Relaxed structures from a DFT study of CH3N(CH)CHC(CH2)O adsorbed on Ni/Si-terminated NiSi(010) (axes b < a < c)

They can include metastable forms and reference structures, such as a clean host or a free molecule. Learned potentials proposed many of the starting structures, and made any amorphous part.

A slab (C5H7NNi40OSi40), relaxed in rev-vdW-DF2 with the first 32 atoms held:
94
Lattice="11.2008 0 0 -5.6004 10.3126 0 0 0 25" pbc="T T F"
Ni 1.742 0.04 6
Ni 7.342 0.04 6
Si -0.473 0.931 6
Si 5.128 0.931 6
Ni 1.058 2.618 6
Ni 6.659 2.618 6
Si 3.273 3.509 6
Si 8.873 3.509 6
Ni 1.742 5.196 6
Ni 7.343 5.196 6
Si -0.473 6.087 6
Si 5.128 6.087 6
Ni 1.058 7.774 6
Ni 6.659 7.774 6
Si -2.328 8.666 6
Si 3.273 8.666 6
Si 2.328 1.647 7.682
Si 7.928 1.647 7.682
Ni -1.058 2.538 7.682
Ni 4.542 2.538 7.682
Si 0.473 4.225 7.682
Si 6.073 4.225 7.682
Ni -1.742 5.117 7.682
Ni 3.858 5.117 7.682
Si -3.273 6.803 7.682
Si 2.328 6.803 7.682
Ni -1.058 7.695 7.682
Ni 4.542 7.695 7.682
Si 0.473 9.382 7.682
Si 6.073 9.382 7.682
Ni -1.742 10.273 7.682
Ni 3.858 10.273 7.682
Si -0.405 0.916 9.299
Si 8.8 3.535 9.275
Ni 1.781 5.202 9.347
Si -0.459 6.13 9.324
Si 3.258 8.647 9.343
Ni 1.772 0.043 9.357
Ni 7.324 0.036 9.383
Si 5.11 0.935 9.369
Ni 1.098 2.632 9.367
Ni 6.614 2.628 9.363
Si 3.31 3.5 9.387
Ni 7.314 5.224 9.358
Si 5.11 6.077 9.381
Ni 1.059 7.793 9.366
Ni 6.664 7.795 9.397
Si -2.319 8.671 9.355
Ni -1.082 2.559 10.815
Si 0.408 4.282 10.93
Ni -1.746 5.138 10.929
Ni 3.887 10.268 10.916
Si 8.004 1.676 10.954
Si 2.384 6.777 11.025
Ni 4.549 7.685 11.019
Si 2.311 1.602 11.084
Si 6.058 4.19 11.064
Ni 3.891 5.063 11.139
Si -3.267 6.806 11.059
Ni -1.096 7.704 11.066
Si 0.469 9.353 11.083
Si 6.062 9.447 11.08
Ni -1.702 10.278 11.081
Ni 4.507 2.504 11.156
Ni 0.864 2.695 12.412
Ni 7.477 0.09 12.48
Ni 6.835 2.671 12.545
Ni 1.689 5.201 12.513
Ni 1.092 7.754 12.548
Ni 6.596 7.814 12.542
Si 10.605 0.987 12.645
Ni 7.406 5.183 12.555
Si -0.416 6.027 12.637
Si -2.515 8.721 12.599
Si 5.38 0.952 12.663
Si 3.042 3.406 12.74
Si 8.994 3.479 12.652
Si 5.255 6.033 12.703
Si 3.224 8.607 12.657
Ni 1.616 0.188 12.761
O 4.631 0.682 14.203
C -2.378 8.385 14.427
C 3.448 1.203 14.529
C 3.354 2.672 14.546
C 2.39 0.305 14.807
H 4.297 3.093 14.93
H -2.036 7.446 14.873
H 2.503 3.026 15.144
N -2.834 9.295 15.268
H 1.533 0.708 15.355
C -3.03 9.039 16.692
H -2.739 8.008 16.921
H -4.093 9.18 16.944
H -2.428 9.741 17.286

A slab (C5H7NNi40OSi40), relaxed in rev-vdW-DF2 with the first 32 atoms held:
94
Lattice="11.2008 0 0 -5.6004 10.3126 0 0 0 25" pbc="T T F"
Ni 1.742 0.04 6
Ni 7.342 0.04 6
Si -0.473 0.931 6
Si 5.128 0.931 6
Ni 1.058 2.618 6
Ni 6.659 2.618 6
Si 3.273 3.509 6
Si 8.873 3.509 6
Ni 1.742 5.196 6
Ni 7.343 5.196 6
Si -0.473 6.087 6
Si 5.128 6.087 6
Ni 1.058 7.774 6
Ni 6.659 7.774 6
Si -2.328 8.666 6
Si 3.273 8.666 6
Si 2.328 1.647 7.682
Si 7.928 1.647 7.682
Ni -1.058 2.538 7.682
Ni 4.542 2.538 7.682
Si 0.473 4.225 7.682
Si 6.073 4.225 7.682
Ni -1.742 5.117 7.682
Ni 3.858 5.117 7.682
Si -3.273 6.803 7.682
Si 2.328 6.803 7.682
Ni -1.058 7.695 7.682
Ni 4.542 7.695 7.682
Si 0.473 9.382 7.682
Si 6.073 9.382 7.682
Ni -1.742 10.273 7.682
Ni 3.858 10.273 7.682
Si 5.216 0.96 9.262
Si 3.253 3.551 9.316
Si -0.457 6.058 9.341
Si -2.4 8.646 9.293
Ni 7.391 0.048 9.35
Ni 1.704 0.051 9.364
Si 10.691 0.931 9.389
Ni 1.016 2.63 9.353
Ni 6.695 2.655 9.362
Si 8.9 3.501 9.393
Ni 1.736 5.21 9.372
Ni 7.342 5.213 9.408
Si 5.127 6.096 9.355
Ni 1.082 7.77 9.375
Ni 6.629 7.783 9.355
Si 3.295 8.666 9.366
Ni -1.716 10.297 10.788
Si 2.388 1.698 10.92
Ni 4.544 2.555 10.906
Ni -1.076 7.678 10.886
Si 0.401 9.407 10.94
Si 0.416 4.19 11.042
Ni -1.751 5.11 11.044
Ni 3.899 5.129 11.042
Si 7.931 1.604 11.071
Si 6.047 4.24 11.063
Si 2.343 6.791 11.081
Si -3.257 6.876 11.083
Ni 4.518 7.706 11.086
Si 6.107 9.325 11.083
Ni 3.903 10.25 11.137
Ni -1.101 2.482 11.179
Ni 1.962 0.109 12.412
Ni 7.16 0.077 12.542
Ni 1.12 2.615 12.524
Ni 6.556 2.599 12.543
Ni 1.747 5.172 12.541
Ni 7.35 5.264 12.543
Ni 0.915 7.83 12.475
Si 4.993 0.879 12.643
Si 3.23 3.419 12.615
Si -2.154 8.718 12.62
Si -0.217 0.821 12.726
Si 8.684 3.477 12.69
Si -0.395 6.024 12.654
Si 5.281 6.199 12.667
Si 3.041 8.671 12.651
Ni 6.806 7.936 12.779
O 10.589 0.122 14.268
C 4.31 6.039 14.27
C 3.795 8.424 14.473
C 5.116 9.117 14.544
H 4.226 5.068 14.769
N 3.773 7.044 14.947
C 6.322 8.531 14.86
H 3.093 9.004 15.095
H -4.04 9.187 15.093
H 6.323 7.541 15.319
H 1.867 7.01 15.821
C 2.913 6.801 16.106
H 2.998 5.753 16.413
H 3.205 7.464 16.933

A slab (C5H7NNi40OSi40), relaxed in rev-vdW-DF2 with the first 32 atoms held:
94
Lattice="11.2008 0 0 -5.6004 10.3126 0 0 0 25" pbc="T T F"
Ni 1.742 0.04 6
Ni 7.342 0.04 6
Si -0.473 0.931 6
Si 5.128 0.931 6
Ni 1.058 2.618 6
Ni 6.659 2.618 6
Si 3.273 3.509 6
Si 8.873 3.509 6
Ni 1.742 5.196 6
Ni 7.343 5.196 6
Si -0.473 6.087 6
Si 5.128 6.087 6
Ni 1.058 7.774 6
Ni 6.659 7.774 6
Si -2.328 8.666 6
Si 3.273 8.666 6
Si 2.328 1.647 7.682
Si 7.928 1.647 7.682
Ni -1.058 2.538 7.682
Ni 4.542 2.538 7.682
Si 0.473 4.225 7.682
Si 6.073 4.225 7.682
Ni -1.742 5.117 7.682
Ni 3.858 5.117 7.682
Si -3.273 6.803 7.682
Si 2.328 6.803 7.682
Ni -1.058 7.695 7.682
Ni 4.542 7.695 7.682
Si 0.473 9.382 7.682
Si 6.073 9.382 7.682
Ni -1.742 10.273 7.682
Ni 3.858 10.273 7.682
Si 5.174 0.942 9.297
Ni 1.024 2.62 9.346
Ni 6.675 2.632 9.343
Si 3.249 3.534 9.325
Si -0.451 6.092 9.336
Si -2.375 8.659 9.306
Ni 1.708 0.043 9.37
Ni 7.38 0.043 9.367
Si 10.695 0.922 9.382
Si 8.882 3.502 9.373
Ni 1.747 5.221 9.355
Ni 7.34 5.211 9.403
Si 5.131 6.105 9.354
Ni 1.087 7.79 9.392
Ni 6.64 7.793 9.354
Si 3.306 8.672 9.381
Ni 4.529 2.53 10.939
Ni -1.073 7.701 10.94
Ni -1.747 10.281 10.885
Si 2.37 1.668 10.952
Si 0.409 4.223 10.985
Si 6.034 4.205 11.026
Ni -1.742 5.125 11.017
Ni 3.881 5.124 11.023
Si -3.242 6.879 11.049
Si 0.397 9.426 10.977
Si 7.924 1.62 11.05
Ni -1.097 2.509 11.114
Si 2.364 6.805 11.085
Ni 4.529 7.692 11.096
Si 6.102 9.345 11.111
Ni 3.893 10.252 11.157
Ni 6.58 2.612 12.548
Ni 1.099 2.663 12.452
Ni 1.712 5.183 12.508
Ni 7.351 5.249 12.464
Ni 0.977 7.847 12.495
Ni 1.888 0.144 12.565
Ni 7.189 0.098 12.554
Si 3.226 3.472 12.619
Si -0.399 6.068 12.63
Si -0.335 0.874 12.712
Si 5.022 0.889 12.698
Si 8.709 3.493 12.66
Si 5.246 6.094 12.666
Ni 6.785 7.858 12.709
Si -2.228 8.704 12.683
Si 3.095 8.721 12.703
O 3.889 8.663 14.232
C 0.558 0.447 14.294
C 4.616 6.376 14.468
C 4.891 7.834 14.543
H 3.549 6.166 14.619
H 0.841 1.383 14.797
C 6.143 8.341 14.872
N -4.787 9.697 15.139
H 5.233 5.788 15.161
H 6.832 7.652 15.368
H -2.755 9.51 15.705
C -3.714 9.878 16.122
H 1.993 0.63 16.357
H -3.95 9.323 17.038

A slab (C5H7NNi40OSi40), relaxed in rev-vdW-DF2 with the first 32 atoms held:
94
Lattice="11.2008 0 0 -5.6004 10.3126 0 0 0 25" pbc="T T F"
Ni 1.742 0.04 6
Ni 7.342 0.04 6
Si -0.473 0.931 6
Si 5.128 0.931 6
Ni 1.058 2.618 6
Ni 6.659 2.618 6
Si 3.273 3.509 6
Si 8.873 3.509 6
Ni 1.742 5.196 6
Ni 7.343 5.196 6
Si -0.473 6.087 6
Si 5.128 6.087 6
Ni 1.058 7.774 6
Ni 6.659 7.774 6
Si -2.328 8.666 6
Si 3.273 8.666 6
Si 2.328 1.647 7.682
Si 7.928 1.647 7.682
Ni -1.058 2.538 7.682
Ni 4.542 2.538 7.682
Si 0.473 4.225 7.682
Si 6.073 4.225 7.682
Ni -1.742 5.117 7.682
Ni 3.858 5.117 7.682
Si -3.273 6.803 7.682
Si 2.328 6.803 7.682
Ni -1.058 7.695 7.682
Ni 4.542 7.695 7.682
Si 0.473 9.382 7.682
Si 6.073 9.382 7.682
Ni -1.742 10.273 7.682
Ni 3.858 10.273 7.682
Si 5.143 0.915 9.342
Si 3.209 3.494 9.302
Si 5.203 6.114 9.274
Ni 1.021 7.784 9.346
Si 3.258 8.706 9.323
Ni 1.741 0.056 9.395
Ni 7.343 0.057 9.366
Si -0.478 0.938 9.353
Ni 1.03 2.625 9.357
Ni 6.679 2.619 9.386
Si 8.893 3.51 9.368
Ni 1.706 5.205 9.369
Ni 7.388 5.202 9.364
Si -0.507 6.08 9.386
Ni 6.691 7.805 9.355
Si -2.306 8.653 9.383
Ni 3.882 5.143 10.818
Ni 4.513 2.529 10.92
Si 2.387 6.861 10.932
Ni 4.545 7.715 10.925
Si 5.994 4.256 10.955
Si 0.416 9.351 11.025
Ni -1.749 10.265 11.018
Si 7.934 1.62 11.086
Si 2.336 1.711 11.082
Ni -1.096 2.542 11.081
Si 0.488 4.181 11.084
Si -3.26 6.77 11.066
Ni -1.09 7.636 11.144
Si 6.068 9.383 11.055
Ni 3.898 10.283 11.062
Ni -1.706 5.084 11.152
Ni 1.937 5.27 12.412
Ni 7.31 0.017 12.547
Ni 1.803 0.075 12.541
Ni 6.523 2.671 12.479
Ni 7.163 5.25 12.546
Ni 1.11 7.782 12.518
Si 5.178 0.873 12.648
Si -0.285 0.984 12.597
Si 3.391 3.563 12.645
Ni 6.593 7.767 12.554
Si 3.217 8.603 12.635
Si 8.618 3.531 12.664
Si -0.24 5.981 12.738
Si 5.006 6.065 12.65
Si -2.454 8.607 12.713
Ni 1.177 2.768 12.761
O 9.368 3.255 14.203
C 10.782 0.645 14.425
C -0.651 3.777 14.527
C -0.558 5.247 14.543
C 0.408 2.88 14.808
H -1.503 5.666 14.924
H 4.841 10.018 14.871
H 0.291 5.602 15.143
N 0.034 1.557 15.267
H 1.265 3.284 15.355
C 0.238 1.297 16.689
H -0.063 0.269 16.92
H 1.304 1.426 16.934
H -0.353 2.004 17.289

A slab (C5H7NNi40OSi40), relaxed in rev-vdW-DF2 with the first 32 atoms held:
94
Lattice="11.2008 0 0 -5.6004 10.3126 0 0 0 25" pbc="T T F"
Ni 1.742 0.04 6
Ni 7.342 0.04 6
Si -0.473 0.931 6
Si 5.128 0.931 6
Ni 1.058 2.618 6
Ni 6.659 2.618 6
Si 3.273 3.509 6
Si 8.873 3.509 6
Ni 1.742 5.196 6
Ni 7.343 5.196 6
Si -0.473 6.087 6
Si 5.128 6.087 6
Ni 1.058 7.774 6
Ni 6.659 7.774 6
Si -2.328 8.666 6
Si 3.273 8.666 6
Si 2.328 1.647 7.682
Si 7.928 1.647 7.682
Ni -1.058 2.538 7.682
Ni 4.542 2.538 7.682
Si 0.473 4.225 7.682
Si 6.073 4.225 7.682
Ni -1.742 5.117 7.682
Ni 3.858 5.117 7.682
Si -3.273 6.803 7.682
Si 2.328 6.803 7.682
Ni -1.058 7.695 7.682
Ni 4.542 7.695 7.682
Si 0.473 9.382 7.682
Si 6.073 9.382 7.682
Ni -1.742 10.273 7.682
Ni 3.858 10.273 7.682
Si 5.147 0.91 9.336
Si 3.205 3.494 9.299
Si 5.206 6.117 9.271
Ni 1.021 7.782 9.349
Si 3.26 8.7 9.324
Ni 1.74 0.054 9.405
Ni 7.343 0.052 9.363
Si -0.472 0.942 9.356
Ni 1.028 2.63 9.356
Ni 6.683 2.617 9.372
Si 8.899 3.513 9.372
Ni 1.702 5.204 9.372
Ni 7.391 5.205 9.356
Si -0.511 6.082 9.39
Ni 6.689 7.808 9.356
Si -2.307 8.654 9.386
Ni 3.88 5.143 10.81
Ni 4.524 2.526 10.896
Si 6.002 4.252 10.941
Si 2.381 6.847 10.932
Ni 4.542 7.707 10.935
Si 0.416 9.354 11.024
Ni -1.746 10.265 11.025
Ni 3.901 10.283 11.043
Si 7.944 1.629 11.068
Si 2.356 1.714 11.064
Ni -1.08 2.545 11.095
Si 0.494 4.177 11.103
Si -3.265 6.771 11.062
Si 6.051 9.387 11.066
Ni -1.702 5.094 11.154
Ni -1.095 7.643 11.155
Ni 1.924 5.268 12.431
Ni 7.333 0.021 12.533
Ni 1.765 0.101 12.53
Ni 6.52 2.665 12.466
Ni 7.188 5.227 12.529
Ni 1.115 7.789 12.512
Si 8.648 3.497 12.648
Si 3.452 3.588 12.641
Ni 6.58 7.756 12.552
Si 3.22 8.595 12.622
Si 5.192 0.868 12.652
Si -0.308 1.037 12.663
Ni 1.257 2.747 12.742
Si -0.262 6.013 12.748
Si 5.032 6.024 12.651
Si -2.488 8.633 12.693
C 9.955 0.867 14.286
C 9.284 3.209 14.534
O 0.463 3.314 14.626
C -0.62 3.941 14.643
C -0.687 5.42 14.59
H 4.341 10.205 14.788
H -1.668 5.824 14.879
N 9.326 1.819 14.952
H 8.499 3.719 15.107
H 0.12 5.859 15.194
H 7.441 1.688 15.858
C 8.498 1.507 16.118
H 8.626 0.453 16.386
H 8.783 2.15 16.962
